Computed values

At the SevenNet-0 (machine-learned potential) level, orthorhombic Co6GaAl5 in Cmmm, no. 65 (under biaxial strain of -0.5% in the (001) plane) shows a volume of 11.7 A^3/atom. According to optB88-vdW, tetragonal PF5 (phosphorus pentafluoride) in P4/n, no. 85 has a volume of 11.8 A^3/atom. At the r2SCAN level, Y8Te3 in R-3m shows a volume of 32.5 A^3/atom. At the PET-OMat-S (machine-learned potential) level, cubic TaRhNi4 in F-43m, no. 216 (under biaxial strain of +1% in the (111) plane) shows a volume of 12.4 A^3/atom.